Simulation summary

Crystal; Symmetry; Case; Method; Average nearest-neighbor distance [Å]; Slab thickness between the outermost nuclei [Å]; Shortest interatomic distance [Å]
C54 titanium disilicide; Fddd, No. 70; (100)-oriented surface, 4.8 Å film; GGA-PBE; 2.461; 3.469; 2.438
FeSi-type OsSi; P213; (001) surface, 7.2 Å film; r²SCAN; 2.389; 5.551; 2.335
ordered Zr0.5Ti0.5O2; P2/c, No. 13; (001)-oriented surface, 5.1 Å film; GGA-PBEsol; 1.937; 3.509; 1.891
vacancy-ordered double perovskite rubidium hexachlorotellurate; -; (111)-oriented surface, 6.1 Å film; GGA-PBE; 2.763; 2.938; 2.566
CaAgZn; C2/m, No. 12; (001)-oriented surface, 21.1 Å film; GGA-PBEsol; 2.763; 19.04; 2.532
Ga6P3Sb2As; C2; (100) surface, 6.1 Å film; r²SCAN; 2.404; 5.043; 2.325
Mn3Sn; P6_3/mmc, No. 194; (0001)-oriented surface, 4.2 Å film; GGA-PBEsol; 2.520; 3.008; 2.445
RuRh; P-6m2; (11-20) surface, 4.0 Å film; GGA-PBEsol; 2.464; 2.507; 2.385